- titanium tantalum nitride (TiTaN2) in Pmmn, #59: PET-OMat-S (machine-learned potential) bulk modulus B 292 GPa
- potassium aluminum thallium telluride (K2AlTlTe4) in I-42m, #121: BEEF-vdW bulk modulus B 17 GPa
- lanthanum yttrium oxide (La2YO3) in P-3m1, #164: MACE-MPA-0 (machine-learned potential) bulk modulus B 147 GPa
- Pd2SeS3 in P-3m1: rVV10 bulk modulus B 61 GPa
- copper gold nitride (Cu3AuN) in Pm-3m, #221: PET-OMAD-S (machine-learned potential) bulk modulus B 166 GPa
- MgLuAu2Zn2 intermetallic in P-3m1, #164: PET-OMat-S (machine-learned potential) bulk modulus B 82 GPa
- yttrium indium tin carbide (Y6InSnC2) in Fm-3m, #225: HSE06 bulk modulus B 86 GPa
- titanium tungsten copper germanide (TiWCu2Ge4) in P4mm, #99: PBEsol bulk modulus B 153 GPa
- sodium lithium gold carbide (Na2LiAu3C6) in R32, #155: SevenNet-l3i5+D3(BJ) (machine-learned potential) bulk modulus B 41 GPa
- H2Ba2SOI2 in Cm, #8: rVV10 bulk modulus B 27 GPa
- MgCd2Pd3Zn2 in Immm: PET-MAD-S 1.6 (machine-learned potential) bulk modulus B 104 GPa
- BeZn4Se3Te2 in Imm2: PET-OMat-S (machine-learned potential) bulk modulus B 52 GPa
- indium aluminum arsenide (InAl2As3) in Pmn21, #31: PBEsol bulk modulus B 66 GPa
- niobium cobalt boride (NbCo2B2) in I4/mmm, #139: PBEsol bulk modulus B 304 GPa
- WRu3Al2 intermetallic in P4/mmm, #123: optB88-vdW bulk modulus B 231 GPa
- BaSrPdO2Se in I4/mmm, #139: PBEsol bulk modulus B 72 GPa
- Sc2RuCo intermetallic in P4/mmm, #123: HSE06 bulk modulus B 141 GPa
- BeCu2SiS4 in I-42m, #121: PET-OMAD-S (machine-learned potential) bulk modulus B 93 GPa
- CsNaS in P-6m2: PBEsol bulk modulus B 21 GPa
- calcium niobium oxide (Ca2Nb2O7) in Cmc21, #36: PBEsol bulk modulus B 110 GPa
- magnesium gold antimonide (MgAuSb) in F-43m, #216: r²SCAN bulk modulus B 80 GPa
- Nb2FeMn intermetallic in Fm-3m, #225: HSEsol (remark: doubtful) bulk modulus B 124 GPa
- calcium scandium oxide (Ca4Sc6O13) in I-43m, #217: PBEsol bulk modulus B 77 GPa
- IrSF in P3m1, #156: vdW-DF-C09 bulk modulus B 82 GPa
- MgIn2HfO6 in R3: SevenNet-l3i5 (machine-learned potential) bulk modulus B 150 GPa
- barium nickel tin antimonide (BaNiSnSb) in Cmcm, #63: PBEsol bulk modulus B 61 GPa
- cadmium zinc selenide (Cd7ZnSe8) in P3m1, #156: PBEsol bulk modulus B 53 GPa
- Hg2SnGeAs3P in P1, #1: PET-MAD-S 1.6 (machine-learned potential) bulk modulus B 61 GPa
- BaO4Br2 in Ccce, #68: BLYP+D3(BJ) bulk modulus B 28 GPa
- CsRb2P in Fm-3m: SG4 bulk modulus B 15 GPa
- zinc tungsten sulfide (ZnWS4) in C2/c, #15: rVV10 bulk modulus B 35 GPa
- TaW2Ti intermetallic in C2/m, #12: EAM (force field) bulk modulus B 211 GPa